Simulation summary

decomposition of adsorbed CCCC to adsorbed CCC and adsorbed atomic carbon on the Rh(211) surface; rev-vdW-DF2; d(C–C) at the saddle point for the bond being cleaved 2.10 Å; magnitude of the TS imaginary frequency with the slab atoms held fixed 493 cm-1; transition-state net Bader charge of the adsorbate -1.16 e; ΔZPE‡ (forward) -0.06 eV
CH3CO* → CH3* + CO* on Ru(10-11); rev-vdW-DF2; d(C–C) at the saddle point for the bond being cleaved 2.03 Å; magnitude of the TS imaginary frequency with the slab atoms held fixed 417 cm-1; transition-state net Bader charge of the adsorbate -0.73 e; ΔZPE‡ (forward) -0.09 eV